Sn2MgO3 (Pmn21) was studied in DD-RSH-CAM, where its calculated E_g equals 2.36 eV. orthorhombic KTlSe3 (Cmc21, orthorhombic) was studied in GGA-PBEsol, where its calculated E_g equals 0.21 eV. orthorhombic Ti2Al3 (Fmmm, orthorhombic) was studied in GGA-PBEsol, where its calculated E_g equals 0.00 eV. Within r²SCAN, orthorhombic Co5GaC2 (Immm, orthorhombic) (remark: not the ground state; doubtful: it relaxed to a cell whose proportions differ from the given one's by over 8%) is found to have a calculated E_g of 0.00 eV. The (001) surface of rock-salt InSe (Fm-3m) (14.5 Å film) was studied in HSE12s, where its calculated E_g equals 0.00 eV. When bulk InSe (phase not stated) is measured, the band gap is 1.3 eV (298 K, direct, bulk). The (001) surface of cubic Rh4InSe8 (F-43m, cubic) (15.8 Å slab) was studied in LDA, where its calculated E_g equals 0.00 eV. Within r²SCAN, the (110) surface of tetragonal Sc2TiZn3 (P4/mmm, tetragonal) (4.6 Å slab) is found to have a calculated E_g of 0.00 eV. The (100) surface of orthorhombic cadmium selenide (Pmmn, orthorhombic) (4.3 Å slab) was studied in HSE, where its calculated E_g equals 2.80 eV. In experiments on bulk CdSe (hexagonal, P63mc), the band gap is 1.7 eV.